According to transition-state theory on ωB97M-V//r2SCAN+rVV10, H2O adsorbed on a full inhibitor layer of CF3COOH (bound by CF3COOH + OH* → C2O2F3* + H2O; 4.2 per nm²) on amorphous HfO2 with 6.7 OH per 100 Å² of surface (1.19 nm² supercell) (remark: r2SCAN+rVV10 missed its lab check on layers' densities and losses; one patch of a glass that a learned potential made) has an Arrhenius activation energy of molecular desorption at 250 °C of 1.18 eV, a log10 of the rate coefficient for molecular desorption in s⁻¹ at 150 °C of 2.5, a log10 of the rate coefficient for molecular desorption in s⁻¹ at 250 °C of 5.2, a log10 of the rate coefficient for molecular desorption in s⁻¹ at 350 °C of 7.0 and a log10 of the rate coefficient for molecular desorption in s⁻¹ at 450 °C of 8.3.

At the transition-state theory on rev-vdW-DF2//r2SCAN+rVV10 level, RuO4 adsorbed on a full inhibitor layer of butanoic acid (bound by nPrCOOH → C4H7O2* + ½ H2; 6.3 per nm²) on clean Ru(0001) surface (1.57 nm² supercell) (remark: not checked against measurements; it binds more strongly between the inhibitors; the adsorbed precursor is ionized, so this holds only at about one per cell; with estimated vibrations) shows an Arrhenius activation energy of molecular desorption at 250 °C of 0.60 eV, a log10 of the rate coefficient for molecular desorption in s⁻¹ at 150 °C of 8.2, a log10 of the rate coefficient for molecular desorption in s⁻¹ at 250 °C of 9.6 and a log10 of the rate coefficient for molecular desorption in s⁻¹ at 350 °C of 10.5.

At the transition-state theory on ωB97M-V//r2SCAN+rVV10 level, tricarbonyl(trimethylenemethane)ruthenium adsorbed on a full inhibitor layer of phenylphosphonic acid (bound by PhPO3H2 + OH* → PC6H6O3* + H2O; 3.4 per nm²) on amorphous SiO2 with 4.1 OH per 100 Å² of surface (1.45 nm² supercell) (remark: not checked against measurements; one patch of a glass that a learned potential made; the slab has a lower form; with estimated vibrations) shows an Arrhenius activation energy of molecular desorption at 250 °C of 0.54 eV, a log10 of the rate coefficient for molecular desorption in s⁻¹ at 150 °C of 11.1 and a log10 of the rate coefficient for molecular desorption in s⁻¹ at 250 °C of 12.3.

According to transition-state theory on rev-vdW-DF2//r2SCAN+rVV10, HfCl4 adsorbed on a full inhibitor layer of aniline (bound by aniline → C6H6N* + ½ H2; 3.5 per nm²), less one molecule per cell, on W(110), with half a layer of O in threefold hollows (2×1) (1.70 nm² cell) (remark: not checked against measurements; the inhibitors move aside, over an unknown barrier; with estimated vibrations) has an Arrhenius activation energy of molecular desorption at 250 °C of 0.51 eV, a log10 of the rate coefficient for molecular desorption in s⁻¹ at 150 °C of 11.2 and a log10 of the rate coefficient for molecular desorption in s⁻¹ at 250 °C of 12.4.

At the transition-state theory on r2SCAN+rVV10 level, Mo(CO)6 adsorbed on a full inhibitor layer of trimethoxy(phenyl)silane (bound by SiPh(OMe)3 → SiC8H11O2* + CH3O*; 1.1 per nm²) on bare TiN(100) (1.78 nm² cell) (remark: not checked against measurements; with estimated vibrations) shows an Arrhenius activation energy of molecular desorption at 250 °C of 1.09 eV, a log10 of the attempt frequency for molecular desorption in s⁻¹ at 250 °C of 18.9, a log10 of the rate coefficient for molecular desorption in s⁻¹ at 150 °C of 5.9, a log10 of the rate coefficient for molecular desorption in s⁻¹ at 250 °C of 8.4 and a log10 of the rate coefficient for molecular desorption in s⁻¹ at 350 °C of 10.1.

At the transition-state theory on r2SCAN+rVV10 level, Si(NCO)4 adsorbed on clean Cu(111) surface (0.88 nm² supercell) shows an Arrhenius activation energy of molecular desorption at 250 °C of 0.70 eV, a log10 of the attempt frequency for molecular desorption in s⁻¹ at 250 °C of 17.4, a log10 of the rate coefficient for molecular desorption in s⁻¹ at 150 °C of 9.0, a log10 of the rate coefficient for molecular desorption in s⁻¹ at 250 °C of 10.7, a log10 of the rate coefficient for molecular desorption in s⁻¹ at 350 °C of 11.7 and a log10 of the rate coefficient for molecular desorption in s⁻¹ at 450 °C of 12.5.